Simulation summary

missing O atom with N added, near the boundary of amorphous HfO$_2$ on amorphous In$_2$O$_3$, within non-crystalline HfO$_2$, 1.0 Å from interface no. 1
functional: HISS
remark: one site in one model; one charge is only metastable; includes a wider rearrangement of the stack; the same calculation in HSE06 missed its lab check
trap energy E$_T$ − E$_V$ for the +2/+1 transition, with respect to the a-In$_2$O$_3$ valence band: 3.24 eV